Within TPSS, AgBGeO4 in I-4, No. 82 is found to have a computed smallest valence-to-conduction band gap at the same k-point of 2.466 eV. Within r2SCAN, K4ZnSb2 in R-3m, No. 166 (biaxially strained by -2% in the (10-10) plane) is found to have a static ε_r of 7.6. Within r2SCAN, BaSrB2Se5 in P1, No. 1 is found to have a mass density of 3.868 g/cm^3, an average nearest-neighbour interatomic distance of 2.212 Å, a cell parameter a of 5.855 Å, a lattice parameter b of 6.542 Å, a c lattice constant of 8.452 Å and a mean first-shell distance ⟨R⟩ for the Se site of 1.956 Å. Ni2PtAg3Bi6 in R-3, No. 148 was studied in PBEsol, where its computed E_gap equals 0.00 eV. Within r2SCAN+D4, Ba4SeTe3 in Pmmm is found to have a reciprocal of the direction-averaged inverse hole effective mass of 0.470 mₑ. layered LiMoO2 in R-3m, No. 166 (at p = 2 GPa) was studied in r2SCAN, where its volume change equals -1.099 %. TiNi3Al2 in P4/mmm was studied in PBEsol+SOC, where its computed E_gap equals 0.00 eV. Within PBEsol, CsKBr2 in Fm-3m, No. 225 is found to have a static ε_r of 10.2.